Simulation summary

r²SCAN ΔSCF on r²SCAN+rVV10 geometries predicts that a C atom (in C8H25N4Ti, which has no bond to the surface; bonded to 3 H and N; one of 8 alike) of reacted Ti(NMe2)4 (turned into C8H25N4Ti (with H from the slab, with no bond to the surface)) on Ru(0001), with a full layer of H in fcc hollows (coverage 0.99 per nm²) (remark: not checked against measurements; other products may be lower; the hole is probably overscreened in this small cell; a charge-transfer final state, so the main line may lie higher) has a core-level C 1s binding-energy shift (relative to C bonded to 3 H and N in gaseous Ti(NMe2)4, a mean over 8 such atoms, after adding the adsorbate-free surface's work function) of 1.03 eV and a final-state (screening) part of the C 1s shift (relative to C bonded to 3 H and N in gaseous Ti(NMe2)4, a mean over 8 such atoms, after adding the adsorbate-free surface's work function) of -1.54 eV.
hybrid DFT (HSE06) gives the C_O-Sc_Zr complex in monoclinic ZrO2 (charge +1, spin 1, on the O site with 3 Zr at a mean 2.09 Å, about C1 symmetry, nucleus: O with 1 C at 1.31 Å, 1 Sc at 2.18 Å and 2 Zr at 2.22 to 2.86 Å, 1.31 Å from the atom with the most spin) a ¹⁷O hyperfine coupling (A_xx + A_yy + A_zz)/3 of -12.8 MHz, an electron–nuclear dipolar coupling constant T for ¹⁷O (A∥ = A_iso + 2T) of 11.6 MHz, a ¹⁷O quadrupolar coupling constant C_Q of -5.56 MHz, a quadrupole asymmetry parameter of 0.50, a net spin within the atom's Voronoi cell of 0.272 electrons and a s-orbital spin population in the atom's PAW sphere of 0.004 electrons.
hybrid DFT (HSE06) gives the Cu_Zn-Li_Zn complex in O1 Zn1 (charge -1, spin 1/2, about Cs symmetry, nucleus: Zn with 4 O at 1.95 to 1.98 Å, 3.25 Å from the atom with the most spin) a C_Q(⁶⁷Zn) of -1.61 MHz, a quadrupole asymmetry parameter of 0.22, a net spin within the atom's Voronoi cell of 0.002 electrons, a p-orbital spin population in the atom's PAW sphere of 0.001 electrons and a N_d↑ − N_d↓ in the atom's PAW sphere of 0.001 electrons.
HSE06 on r²SCAN geometries predicts that an O atom (bonded to 3 In and 1 Ga at 1.88 to 2.32 Å) in a-In–Ga–Zn–O with cation ratio In:Ga:Zn = 4:1:1 (pristine structure from quench run 7) (remark: such values missed their lab check; a learned potential made the glass) has a nuclear quadrupole coupling constant C_Q of ¹⁷O of -3.31 MHz.
HSE06 on r²SCAN geometries predicts that an O atom (bonded to 2 Ga and 1 Zn; 3.75 Å from the defect) at an O vacancy (charge +2; the missing O was bonded to 1 Ga and 3 Zn; nearest metals Ga at 2.0 Å, Zn at 2.1 Å, Zn at 2.6 Å, Zn at 2.7 Å and Ga at 3.2 Å) in amorphous Ga-Zn-O with Ga:Zn = 1:5 (remark: such values missed their lab check; a learned potential made the glass) has a nuclear quadrupole coupling constant C_Q of ¹⁷O of 5.44 MHz.
rev-vdW-DF2 gives adsorbed CH3F on Rh(100) a C-H bond length of the adsorbed species of 1.10 Å and a C-F bond length of the adsorbed species of 1.42 Å.
RPBE on r²SCAN geometries predicts that Sn on Sc's site in ScAl [Pm-3m] (remark: not checked against measurements; may not be converged with the cell's size) has a defect formation energy of dissolved Sn, chemical potentials fixed by bulk Sn and bulk Sc of 1.40 eV.
r²SCAN ΔSCF on HSE06 geometries gives an O atom (bonded to 1 B at 1.35 Å and 1 Si at 1.67 Å with an angle of 136°; bonded to the added B; 0.3 Å into the Si from the Si/SiO2 interface at the channel's lower face) at a Si dangling bond (backed by two Si and one O) with B in place of the Si (charge 0; 1.0 Å into the Si from the Si/SiO2 interface at the channel's lower face) in a stack of La-doped HfO2/SiO2 gate stack on Si(001) (remark: atoms' shifts narrowly missed their lab check; one small model of the interface) an E_B(O 1s, with defect) − E_B(O 1s, same atom without defect) of 0.42 eV.
r²SCAN+rVV10 predicts that W_6 cluster on graphene (putative global minimum, unreacted with the surface) (remark: this method missed its lab check) has a cluster binding energy per atom vs. separated adatoms on the surface (positive = bound) of 4.10 eV, an energy to remove one atom from the cluster as an isolated adatom of 5.82 eV, an E_form per atom (vs. bulk metal) of 3.67 eV, an E_bind per atom, free-atom reference (positive = stable) of 4.68 eV, a fragmentation energy into adsorbed clusters of 4 and 2 atoms of 7.15 eV and a fragmentation energy into adsorbed clusters of 3 and 3 atoms of 8.00 eV.
r²SCAN molecular dynamics gives one impact of a neutral 50 eV Ar atom on bare Si0.5Ge0.5(100)-p(2×2) with asymmetric dimers (incident along the normal, aimed at a point 0.1 Å from the highest atom, which is Ge, on a line that passes 0.09 Å from Ge at the top and 1.84 Å from Ge 1.7 Å below the top, slab at 0 K) (remark: not checked against measurements; the slab is thin for this impact; one trajectory, not a mean) a reflected Ar kinetic energy of 4.25 eV, an energy ratio E_1/E_0 of the scattered Ar projectile of 8.5 %, an Ar reflection angle (from the surface normal) of 21 degrees, a scattering angle of reflected Ar relative to the incident direction of 159 degrees, a kinetic energy of the Ge ejected from the back (the lower of its 2 distinct values) of 1.65 eV and a kinetic energy of the Ge ejected from the back (the higher of its 2 distinct values) of 6.51 eV.
hybrid DFT (HSE06) gives the point defect Pt_Ga in ordered Ga0.5Al0.5Sb [P-4m2, #115] (alloy with ordered site occupancies) (remark: spin-orbit coupling matters here, and is left out; less sure for a partly filled d or f shell; a lower state may be missing; a charge may not be stable) a transition level ε(0/1+) measured from the VBM of 0.11 eV and a transition level ε(0/1+) measured down from the CBM of 0.98 eV.
DFT (LDA) predicts that layered hexagonal phase of AlN with silicon on 6.25% of the cation sites and a compensating cation-vacancy concentration of 2.08% of those sites, constrained to stay flat (in-plane lattice fixed to that of wurtzite (0001) at -2% biaxial strain, one Al44Si3N48 special quasirandom structure) (remark: not checked against measurements) has a cell length a of 3.018 Å and a cell parameter c of 4.504 Å.
binary-encounter-Bethe (BEB) theory on G0W0 levels//ωB97X-D3(BJ) gives gaseous SeCl(NH2) (name: amidochloroselenium) (remark: not checked against measurements) a 10 eV total electron ionisation (EI) cross-section of 0.181 Å², a 12 eV total electron ionisation (EI) cross-section of 0.740 Å², a 15 eV total electron ionisation (EI) cross-section of 2.27 Å², a 20 eV total electron ionisation (EI) cross-section of 4.73 Å², a 30 eV total electron ionisation (EI) cross-section of 7.96 Å² and a 50 eV total electron ionisation (EI) cross-section of 10.3 Å².
ωB97M-V//ωB97X-D3(BJ) gives an intermediate of the gas-phase reaction Si(OCH3)3(CH2CH2CH3) + cyclo[NHSiH2NHSiH2] → Si(OCH3)2(CH2CH2CH3)(NHSiH2NHSiH2OCH3) (singlet, with both the old and the new bonds; second reactant: a molecular model of a silazane ring of two Si; surface modeled: silicon nitride) (remark: not checked against measurements; a structure keeps a stray imaginary mode) a 298 K enthalpy referenced to the isolated reactants of 10.2 kJ mol⁻¹.
r²SCAN molecular dynamics predicts that one impact of a neutral 25 eV Ne atom on surface obtained by adding 13.5 F atoms per nm² to pristine Si(100) with tilted dimers in p(2×2) order (normal incidence, aimed 0.1 Å from the highest Si atom, on a line passing 1.30 Å from an F 0.8 Å above the top and 1.50 Å from an F 0.6 Å above the top, slab at 0 K) (remark: one trajectory, not a mean) has a max. Ne depth relative to the highest host atom (positive below, negative above) of -1.06 Å, a closest approach d_min of the incident particle to any F atom of 1.56 Å, a closest approach d_min of the incident particle to any Si atom of 1.20 Å, a highest recoil energy among the slab's silicon atoms of 8.14 eV and a highest recoil energy among the slab's fluorine atoms of 3.25 eV.
DD-RSH-CAM gives the point defect Rh_Ca in fluorite CaF2 a ZPL position for hole capture by a center of charge -1 of 9.16 eV, a relaxation energy for hole capture in charge state -1 of 2.13 eV, a mean phonon energy ħω for hole capture at q = -1 of 41 meV, a lower bound on the electron–phonon coupling strength (Huang–Rhys S) for hole capture at defect charge -1 of 51.7, a ΔE_b (classical, nonradiative hole capture, q = -1) of 5.82 eV and a luminescence peak if a centre of charge -1 captures a hole radiatively of 7.04 eV.
PBEsol on r²SCAN geometries predicts that vacancy-mediated Be diffusion in Si2 W1 [I4/mmm, #139] (replacing silicon, with a silicon-site vacancy as its partner) (remark: the same calculation in r2SCAN missed its lab check; may not be converged with the cell's size) has an extrinsic diffusion activation energy (fixed vacancy concentration) of 1.05 eV.
r²SCAN+rVV10 predicts that the band of the bend of OH bonded to two Zn (the lower in wavenumber of 2 such; one mode per cell) at the reacting site after the step O-H* + O-ZnEt* → (O)2Zn* + C2H6 (earlier: ZnEt2 binds at O-H and loses Et as C2H6) on a-InGaZnO4 with 6.9 surface OH sites per nm² (computational cell 1.2 nm² in area) (remark: not checked against measurements; one small patch, and a learned potential made the glass; the product may have lower forms; less sure, as it couples to atoms that were held) has an IR intensity per cell with the field normal to the surface of 1.7 km/mol.
PBEsol ΔSCF on r²SCAN geometries gives Sr on Hf's site in HfZrO4 [Pc] (polar orthorhombic phase, Hf and Zr in alternate (001) planes, charge 0, atom: Sr with 8 O at 2.34 to 2.88 Å, part of the defect) (remark: such values missed their lab check, which had only other elements) a Sr 3d binding energy minus that of strontium substituting for hafnium in charge state -2 of 1.20 eV.
DFT (r2SCAN) predicts that an O atom (neighbours Ga at 1.83 Å (which has 4 O), Zn at 1.95 Å (4 O), Ga at 1.96 Å (3 O); 2.96 Å from the defect) at an O vacancy with one H 2.0 Å away (charge -1; as H on metal; the missing O was bonded to 1 In and 2 Ga; the metals nearest to the vacant site are Ga at 1.5 Å, In at 1.6 Å, Ga at 2.3 Å, Ga at 3.3 Å and Zn at 3.6 Å) in amorphous In-Ga-Zn oxide (In:Ga:Zn = 1:4:1) (remark: such values missed their lab check; a learned potential made the glass; metals trap two of the electrons, and in HSE06 such forms are almost never as stable as charge +1) has a nuclear quadrupole coupling constant C_Q of ¹⁷O of 6.23 MHz and a η (EFG) of 0.50.
DFT-PBEsol predicts that diffusion of the Ta vacancy along the Σ13 (31-40) twin boundary in WC-type TaN (remark: not checked against measurements) has a defect segregation energy with respect to bulk TaN (negative = bound) of -0.91 eV.
r²SCAN+rVV10//rev-vdW-DF2 predicts that CH3CH2I(ads) → CH2CH2I(ads) + H(ads) on Mo(110) at a N(CH3)2 precoverage of 4.5 nm⁻² (slab area 1.12 × 10⁻¹⁴ cm² per cell) (remark: the same calculation in rev-vdW-DF2 missed its lab check on clean surfaces' barriers; the program warned about an electronic state; the layer rearranges into a higher form than its reference, and a lower one may exist; a lower path, on which other bonds change too, may exist; a reactant or product has no intact minimum) has an activation barrier relative to the adsorbed reactant of 1.08 eV.
DFT (r2SCAN) predicts that an isolated 0.61 nm thick (110) slab of Al1 Mo3 [Pm-3n, #223] (slab of 7 atomic planes cleaved to leave Mo 0.87 Å above the underlying Al plane on each face, conduction along [1-10] at 300 K) (remark: not checked against measurements; magnetic here, unlike the bulk, perhaps spuriously; functionals differ widely on its moments) has a conductance per unit width in the ballistic limit (Fermi energy shifted by -0.2 eV) of 2.95 G₀/nm, a conductance per unit width in the ballistic limit (Fermi energy shifted by -0.1 eV) of 3.30 G₀/nm, a conductance per unit width in the ballistic limit (Fermi energy shifted by +0.1 eV) of 3.95 G₀/nm and a conductance per unit width in the ballistic limit (Fermi energy shifted by +0.2 eV) of 4.60 G₀/nm.
transition-state theory on ωB97M-V//r²SCAN+rVV10 predicts that the reaction Cr(CO)6 → Cr(CO)5* + CO (neutral ligand's displacement) on α-Al2O3(0001), hydroxylated, 15.3 bridging OH groups/nm² (slab model with a 1.37 nm² lateral cell) (remark: not checked against measurements; the saddle may be that of another motion) has a lg(r/s⁻¹) per free surface site, gas → TS, 1 Torr, 100 °C of -11.4, a lg(r/s⁻¹) per free surface site, gas → TS, 1 Torr, 200 °C of -8.5, a lg(r/s⁻¹) per free surface site, gas → TS, 1 Torr, 300 °C of -6.6, a lg(r/s⁻¹) per free surface site, gas → TS, 1 Torr, 400 °C of -5.2, a log10 of the surface reaction rate constant in s⁻¹, starting from the adsorbed state, at 100 °C of -5.3 and a log10 of the surface reaction rate constant in s⁻¹, starting from the adsorbed state, at 200 °C of -1.3.